First-principles data

r2SCAN0 gives trigonal caesium hexafluorohafnate [P-3m1, No. 164] a calculated band-gap energy of 10.88 eV.
r2SCAN+rVV10 predicts that tetragonal SmKO2 [I41/amd, No. 141] (remark: 4f levels left out) has a calculated band-gap energy of 3.48 eV.
r²SCAN predicts that trigonal Al3SiCN3 [P3m1, No. 156] has a calculated band-gap energy of 4.19 eV.
r2SCAN+U gives trigonal Ta6Ti2O11 [P-3m1, No. 164] a calculated band-gap energy of 0.00 eV.
r²SCAN gives tetragonal ZrHf2MgN4 [P4/mmm, No. 123] a calculated band-gap energy of 0.00 eV.
r2SCAN+rVV10 predicts that hexagonal YB [P63/mmc, No. 194] has a calculated band-gap energy of 0.00 eV.
r²SCAN gives cubic IrCoSc2 [Fm-3m, No. 225] a calculated band-gap energy of 0.00 eV.
DD-r2SCANH with spin-orbit coupling predicts that orthorhombic Sb4TeS5 [Pmn21, No. 31] has a calculated band-gap energy of 1.55 eV.
r2SCAN+U gives trigonal Ni11O12 [P3112, No. 151] a calculated band-gap energy of 0.28 eV.
HSE predicts that SrGe4O9 [P321] has a calculated band-gap energy of 5.22 eV.
r²SCAN gives rhombohedral AgCrSe2O6 [R-3, No. 148] a calculated band-gap energy of 2.17 eV.
r²SCAN predicts that tetragonal Sn5HgIr4TaSc4Li5 [I-4, No. 82] has a calculated band-gap energy of 1.20 eV.